Ca3Ti2O7 in Pnma
functional: r²SCAN
volume per atom: 11.9 Å³/atom

Na6MgAl4CrO12 in Pc, No. 7
functional: r2SCAN+U
volume per atom: 12.7 Å³/atom

ScTiRu2 in Fm-3m, No. 225
functional: PBEsol
volume per atom: 14.9 Å³/atom

AgBiHg2Ti4O12 in Immm, No. 71
functional: r2SCAN+rVV10
volume per atom: 11.3 Å³/atom

VBO4 in P2/c, No. 13
functional: r²SCAN
volume per atom: 11.8 Å³/atom

Ba3AlN3 in P21/c, No. 14
functional: r²SCAN
volume per atom: 19.7 Å³/atom

La3ThSi8 in P6/mmm, No. 191
functional: r²SCAN
volume per atom: 21.4 Å³/atom

MgAlGe in P4/nmm
functional: r²SCAN
volume per atom: 18.3 Å³/atom